First-principles data

r²SCAN with a full core hole run on amorphous oxide with a metal composition of In:Ga:Zn = 3:2:1, O atom (of a hydroxyl; neighbours Zn at 2.05 Å (which has 5 O), In at 2.16 Å (6 O), In at 2.63 Å (6 O); H at 0.975 Å; 0.97 Å from the defect) at interstitial H (charge +1; as a hydroxyl; nearest metals Zn at 2.4 Å, Ga at 2.5 Å, In at 2.6 Å, In at 2.9 Å and Ga at 3.0 Å) (remark: such values missed their lab check; a learned potential made the glass) finished: O K-edge XANES onset shift (same atom, with defect minus without) = 1.63 eV, O K-edge XAS centroid shift vs. the same atom in the defect-free structure = 0.87 eV
r²SCAN with half a core hole run on non-crystalline In-Ga oxide of metal composition In:Ga = 2:1, O atom (of a hydroxyl; neighbours In at 2.10 Å (which has 6 O), In at 2.12 Å (6 O); H at 0.982 Å; 0.98 Å from the defect) at interstitial H (charge +1; as a hydroxyl; nearest metals In at 2.5 Å, In at 2.5 Å, In at 2.6 Å, In at 2.9 Å and Ga at 3.0 Å) (remark: such values missed their lab check; a learned potential made the glass) finished: O K-edge XANES onset shift (same atom, with defect minus without) = 1.37 eV, O K-edge XAS centroid shift vs. the same atom in the defect-free structure = 1.02 eV
r²SCAN with half a core hole run on non-crystalline In-Zn oxide of metal composition In:Zn = 1:3, O atom (neighbours Zn at 1.91 Å (which has 3 O), Zn at 1.98 Å (4 O), Zn at 2.10 Å (4 O), In at 2.36 Å (5 O); 2.61 Å from the defect) at an O vacancy (charge 0; the missing O was bonded to 2 In and 2 Zn; nearest metals Zn at 1.8 Å, In at 2.2 Å, In at 2.2 Å, Zn at 2.4 Å and Zn at 3.1 Å) (remark: such values missed their lab check; a learned potential made the glass; it may ionize in a larger cell) finished: O K-edge XANES onset shift (same atom, with defect minus without) = -0.44 eV, O K-edge XAS centroid shift vs. the same atom in the defect-free structure = -0.19 eV